| Compound | Symmetry | Case | Theory | Remark | ⁵¹V nuclear quadrupole coupling constant (NQCC) [MHz] |
|---|---|---|---|---|---|
| 4H-silicon carbide | P6_3mc | arsenic substitutional on silicon next to a vanadium substitutional on silicon, 4H polytype, charge +1, spin 1/2, on the hexagonal site of Si and the quasi-cubic site of Si, about Cs symmetry, nucleus: V with 4 C at 1.94 to 2.02 Å, part of the defect and with the most spin | r2SCAN on HSE06 geometries | not checked against measurements | 6.30 |